r2SCAN+U fit to orders, Monte Carlo run on Ac₂CoMnO₆ in C2/m finished: TC from Jij fitted to energies of spin configurations = 318 K
r2SCAN+U fit to orders, Monte Carlo run on Bi2NiMnO6 in R3 finished: TC from Jij fitted to energies of spin configurations = 149 K; vs expt.: Bi2NiMnO6 (distorted double perovskite): Curie temperature = 140 K (synthesised at 6 GPa)
r2SCAN+U+rVV10 fit to orders, Monte Carlo run on K₃Cr₄F₁₂ in R3̄, transition: Curie finished: TC from Jij fitted to energies of spin configurations = 180 K
r2SCAN+rVV10 fit to orders, Monte Carlo run on FeCrO3 in R-3, transition: Curie finished: TC from Jij fitted to energies of spin configurations = 590 K
r2SCAN+U fit to orders, Monte Carlo run on Fe8Ge3O16 in P1, transition: Curie finished: TC from Jij fitted to energies of spin configurations = 305 K
r2SCAN+U fit to orders, Monte Carlo run on pyrochlore Tl₂Mn₂O₇ finished: TC from Jij fitted to energies of spin configurations = 140 K; vs expt.: Curie temperature = 118 K (pyrochlore)
r2SCAN+U fit to orders, Monte Carlo run on ilmenite-type NiMnO3 in R-3, transition: Curie finished: TC from Jij fitted to energies of spin configurations = 242 K; vs expt.: Curie temperature = 164 °C (ilmenite)
r2SCAN+U fit to orders, Monte Carlo run on Mn₂FeSbO₆ in R3, transition: Curie finished: TC from Jij fitted to energies of spin configurations = 273 K
r2SCAN+U fit to orders, Monte Carlo run on Mn₃CrO₆ in Ia3̄, transition: Curie finished: TC from Jij fitted to energies of spin configurations = 112 K
r2SCAN+U fit to orders, Monte Carlo run on V₃Re₂F₁₅ in C2, transition: Curie finished: TC from Jij fitted to energies of spin configurations = 298 K
r2SCAN fit to orders, Monte Carlo run on Li₄CaZnFe₄O₁₀ in P1, transition: Curie finished: TC from Jij fitted to energies of spin configurations = 401 K
r2SCAN+U fit to orders, Monte Carlo run on NaV2F6 in P312 finished: TC from Jij fitted to energies of spin configurations = 63 K
r2SCAN+U fit to orders, Monte Carlo run on MnFe2O4 in Imma, transition: Curie finished: TC from Jij fitted to energies of spin configurations = 804 K; vs expt.: MnFe2O4 (spinel): Curie temperature = 573 K (bulk)
r2SCAN+rVV10 fit to orders, Monte Carlo run on NiTcCl₆ in R3̄, transition: Curie finished: TC from Jij fitted to energies of spin configurations = 200 K
r2SCAN+U fit to orders, Monte Carlo run on VOF in Cm, transition: Curie finished: TC from Jij fitted to energies of spin configurations = 267 K
r2SCAN+U fit to orders, Monte Carlo run on KNiCrF₆ in F4̄3m finished: TC from Jij fitted to energies of spin configurations = 100 K